{"compound": "B2 ruthenium aluminide", "space_group": "#221", "system": "hafnium incorporated on the aluminum sublattice", "method": "RPBE", "remark": "not checked against measurements", "isotropic principal value of the elastic dipole (positive if it expands the crystal) [eV]": 9.7}
{"compound": "diamond cubic Si", "space_group": "Fd-3m", "system": "interstitial Al, in its lowest form at each charge", "method": "DFT-r2SCAN", "isotropic principal value of the elastic dipole (positive if it expands the crystal) (charge +2, Fermi level at the valence band top) [eV]": 7.3}
{"compound": "rock-salt titanium monocarbide", "system": "silicon incorporated on the carbon sublattice", "method": "DFT-PBEsol", "remark": "not checked against measurements", "isotropic principal value of the elastic dipole (positive if it expands the crystal) [eV]": 17.7}
{"compound": "ZB gallium(III) arsenide", "system": "arsenic-site vacancy, ground-state configuration in each charge state", "method": "DD-r²SCAN", "isotropic principal value of the elastic dipole (positive if it expands the crystal) (charge +3, Fermi level at the valence band top) [eV]": 11.6}
{"compound": "diamond-cubic germanium", "system": "potassium interstitial defect, ground-state configuration along the migration path", "method": "DFT-HSE06", "remark": "the same calculation in r2SCAN missed its lab check", "isotropic principal value of the elastic dipole (positive if it expands the crystal) (charge +1, Fermi level at the valence band top) [eV]": 14.1}
{"compound": "B1 magnesia", "system": "niobium incorporated on the magnesium sublattice, ground-state configuration in each charge state", "method": "DD-r²SCAN", "remark": "not checked against measurements", "isotropic principal value of the elastic dipole (positive if it expands the crystal) (charge +3, Fermi level at the valence band top) [eV]": 12.8}
{"compound": "face-centered cubic elemental silver", "system": "scandium at a substitutional site", "method": "RPBE", "remark": "the same calculation in PBEsol missed its lab check", "isotropic principal value of the elastic dipole (positive if it expands the crystal) [eV]": 1.3}
{"compound": "rock-salt tantalum monocarbide", "space_group": "#225", "system": "nitrogen incorporated on the carbon sublattice", "method": "DFT-PBEsol", "remark": "not checked against measurements", "isotropic principal value of the elastic dipole (positive if it expands the crystal) [eV]": -1.3}
{"compound": "B2 nickel monoaluminide", "system": "iron incorporated on the nickel sublattice", "method": "DFT-r2SCAN", "remark": "not checked against measurements", "isotropic principal value of the elastic dipole (positive if it expands the crystal) [eV]": 0.8}
{"compound": "α-aluminum", "system": "palladium at a substitutional site", "method": "DFT-r2SCAN", "remark": "the same calculation in PBEsol missed its lab check", "isotropic principal value of the elastic dipole (positive if it expands the crystal) [eV]": -2.2}
{"compound": "fluorite-type nickel disilicide", "system": "rhodium incorporated on the nickel sublattice", "method": "DFT-r2SCAN", "remark": "not checked against measurements", "isotropic principal value of the elastic dipole (positive if it expands the crystal) [eV]": 5.1}
{"compound": "α-tungsten", "system": "lithium at a substitutional site", "method": "DFT-PBEsol", "remark": "this method missed its lab check", "isotropic principal value of the elastic dipole (positive if it expands the crystal) [eV]": -6.0}
{"compound": "cubic diamond (carbon)", "system": "zinc at a substitutional site, ground-state configuration in each charge state", "method": "DFT-HSE06", "isotropic principal value of the elastic dipole (positive if it expands the crystal) (charge -2, Fermi level at the valence band top) [eV]": 30.9}
{"compound": "fluorite-type CoSi2", "space_group": "Fm-3m", "system": "Al on Si's site", "method": "RPBE", "remark": "not checked against measurements", "isotropic principal value of the elastic dipole (positive if it expands the crystal) [eV]": 3.6}
{"compound": "fcc iridium", "space_group": "#225", "system": "magnesium at a substitutional site", "method": "RPBE", "remark": "the same calculation in PBEsol missed its lab check", "isotropic principal value of the elastic dipole (positive if it expands the crystal) [eV]": 2.0}
{"compound": "zinc-blende SiGe", "space_group": "#216", "system": "potassium interstitial defect, ordered alloy, lowest-energy configuration along the migration path", "method": "DFT-PBEsol", "remark": "a rival form or path lies close; not checked against measurements", "isotropic principal value of the elastic dipole (positive if it expands the crystal) (charge +1, Fermi level at the valence band top) [eV]": 14.3}
{"compound": "Cu", "space_group": "Fm-3m", "system": "P on Cu's site", "method": "DFT-r2SCAN", "remark": "the same calculation in PBEsol missed its lab check", "isotropic principal value of the elastic dipole (positive if it expands the crystal) [eV]": 1.4}